DFT results

Formula; Case; Theory; Remark; N_contacts/A for Al(film)–W(electrode) [per nm²]; Length of the shortest contact between aluminum in the film and tungsten in the electrode [Å]; Average Al(film)–W(electrode) contact distance [Å]
(0001)-oriented wurtzite Al0.67Sc0.33N between shorted (110)-oriented tungsten electrodes; 8 cation planes thick, ordered alloy with zigzag chains of the rarer cation, bcc W strained to fit the film, abrupt single-domain model, with 1 N added for each outermost cation at its top interface, polarized toward the top interface, at the interface that the polarization points toward; r2SCAN+rVV10; not checked against measurements; 7.2; 3.29; 3.33